{"formula": "Cr2OSBr2", "sg": "Pmmn", "case": "at 1 GPa", "xc": "r2SCAN", "magnetic moment [μB per atom]": 1.00}
{"formula": "Pb2FeMn3F12", "sg": "#5", "xc": "PBEsol", "magnetic moment [μB per atom]": 1.06}
{"formula": "chlorothiazide (C7H6ClN3O4S2)", "sg": "#1", "xc": "HSE06+D3", "calculated smallest direct gap [eV]": 4.626}
{"formula": "IrRu7", "sg": "#187", "xc": "MACE-MPA-0 (machine-learned potential)", "shear modulus (Hill average) [GPa]": 212.8, "Young's modulus (Hill average) [GPa]": 534.2, "elastic constant C11 [GPa]": 691.0, "elastic constant C12 [GPa]": 216.6, "elastic constant C13 [GPa]": 205.4, "elastic constant C33 [GPa]": 637.4}